Formula & Symmetry & Theory & Atomic volume [Å³ per atom] \\
\hline
tetragonal BaCa4Mg & P4/mmm, tetragonal & DFT (r2SCAN) & 42.9 \\
orthorhombic FeZn & Pmma, orthorhombic & DFT (r2SCAN) & 12.6 \\
trigonal Cs3RbTe2O8 & P-3m1, trigonal & DFT (r2SCAN) & 23.2 \\
monoclinic Ba3Ag3Al & C2/m, monoclinic & DFT (r2SCAN) & 33.4 \\